formula & system & functional & remark & result \\
\hline
Y atom dissolved interstitially in amorphous Ta$_{4}$N & atom relaxed after insertion at the largest voids, unweighted mean over sites & RPBE on r2SCAN geometries & the same calculation in r2SCAN missed its lab check; a learned potential made the glass; single hops understate the barrier to diffusion & lowest single-hop migration barrier 2.62 eV; insertion energy at the transition state of the easiest hop, with respect to bulk Y 3.92 eV \\
B atom dissolved interstitially in amorphous Ta$_{50}$C$_{25}$N$_{25}$ & atom relaxed after insertion at the largest voids, unweighted mean over sites & r²SCAN & this method missed its lab check; a learned potential made the glass; single hops understate the barrier to diffusion & lowest single-hop migration barrier 1.08 eV; insertion energy at the transition state of the easiest hop, with respect to bulk B 1.11 eV \\
B atom dissolved interstitially in amorphous ZrB$_{2}$ & atom relaxed after insertion at the largest voids, unweighted mean over sites & RPBE on r2SCAN geometries & the same calculation in r2SCAN missed its lab check; a learned potential made the glass; single hops understate the barrier to diffusion & lowest single-hop migration barrier 1.12 eV; insertion energy at the transition state of the easiest hop, with respect to bulk B 0.81 eV \\
Re atom dissolved interstitially in amorphous Ti$_{38}$B$_{25}$N$_{37}$ & atom relaxed after insertion at the largest voids, unweighted mean over sites & PBEsol on r2SCAN geometries & the same calculation in r2SCAN missed its lab check; a learned potential made the glass; other atoms move most in some hops; single hops understate the barrier to diffusion & lowest single-hop migration barrier 1.93 eV; insertion energy at the transition state of the easiest hop, with respect to bulk Re 2.44 eV \\
Sn atom dissolved interstitially in amorphous Zr$_{41}$Si$_{11}$N$_{48}$ & atom relaxed after insertion at the largest voids, unweighted mean over sites & PBEsol on r2SCAN geometries & the same calculation in r2SCAN missed its lab check; a learned potential made the glass; other atoms move most in some hops; single hops understate the barrier to diffusion & lowest single-hop migration barrier 1.21 eV; insertion energy at the transition state of the easiest hop, with respect to bulk Sn 2.17 eV \\
V atom dissolved interstitially in amorphous Ru$_{72}$B$_{28}$ & atom relaxed after insertion at the largest voids, unweighted mean over sites & r²SCAN & this method missed its lab check; a learned potential made the glass; single hops understate the barrier to diffusion & lowest single-hop migration barrier 1.66 eV \\
Sn atom dissolved interstitially in amorphous Ti$_{47}$N$_{33}$O$_{20}$ & atom relaxed after insertion at the largest voids, unweighted mean over sites & PBEsol on r2SCAN geometries & the same calculation in r2SCAN missed its lab check; a learned potential made the glass; some hops end in hardly any well; other atoms move most in some hops; single hops understate the barrier to diffusion & lowest single-hop migration barrier 2.18 eV; insertion energy at the transition state of the easiest hop, with respect to bulk Sn 3.88 eV \\
Au atom dissolved interstitially in amorphous W$_{36}$Si$_{14}$N$_{50}$ & atom relaxed after insertion at the largest voids, unweighted mean over sites & r²SCAN & this method missed its lab check; a learned potential made the glass; other atoms move most in some hops; the glass settled further at some sites; single hops understate the barrier to diffusion & lowest single-hop migration barrier 1.36 eV; insertion energy at the transition state of the easiest hop, with respect to bulk Au 2.59 eV \\
Hf atom dissolved interstitially in amorphous ZrB$_{2}$ & atom relaxed after insertion at the largest voids, unweighted mean over sites & RPBE on r2SCAN geometries & the same calculation in r2SCAN missed its lab check; a learned potential made the glass; other atoms move most in some hops; the glass settled further at some sites; single hops understate the barrier to diffusion & lowest single-hop migration barrier 3.86 eV; insertion energy at the transition state of the easiest hop, with respect to bulk Hf 3.96 eV \\
an extra Ni atom in amorphous Ni55W45 & relaxed from the largest voids, mean over sites & r²SCAN & this method missed its lab check; a learned potential made the glass; a lower path may be missing; single hops understate the barrier to diffusion & lowest single-hop migration barrier 1.65 eV \\
K atom dissolved interstitially in amorphous Ru$_{50}$Ti$_{50}$ & atom relaxed after insertion at the largest voids, unweighted mean over sites & r²SCAN & this method missed its lab check; a learned potential made the glass; the glass settled further at some sites; single hops understate the barrier to diffusion & lowest single-hop migration barrier 1.04 eV \\
K atom dissolved interstitially in amorphous Ir$_{45}$Ta$_{55}$ & atom relaxed after insertion at the largest voids, unweighted mean over sites & RPBE on r2SCAN geometries & the same calculation in r2SCAN missed its lab check; a learned potential made the glass; single hops understate the barrier to diffusion & lowest single-hop migration barrier 2.18 eV \\
an extra Ga atom in amorphous Pd80Si20 & relaxed from the largest voids, mean over sites & PBEsol on r2SCAN geometries & the same calculation in r2SCAN missed its lab check; a learned potential made the glass; other atoms move most in some hops; single hops understate the barrier to diffusion & lowest single-hop migration barrier 0.87 eV \\
an extra Mg atom in amorphous ZrB2 & relaxed from the largest voids, mean over sites & RPBE on r2SCAN geometries & the same calculation in r2SCAN missed its lab check; a learned potential made the glass; single hops understate the barrier to diffusion & lowest single-hop migration barrier 2.49 eV; insertion energy at the transition state of the easiest hop, with respect to bulk Mg 3.70 eV \\
Hf atom dissolved interstitially in amorphous Pd$_{80}$Si$_{20}$ & atom relaxed after insertion at the largest voids, unweighted mean over sites & r²SCAN & this method missed its lab check; a learned potential made the glass; other atoms move most in some hops; single hops understate the barrier to diffusion & lowest single-hop migration barrier 0.99 eV \\
an extra Pt atom in amorphous Ru46W28N26 & relaxed from the largest voids, mean over sites & r²SCAN & this method missed its lab check; a learned potential made the glass; single hops understate the barrier to diffusion & lowest single-hop migration barrier 1.16 eV \\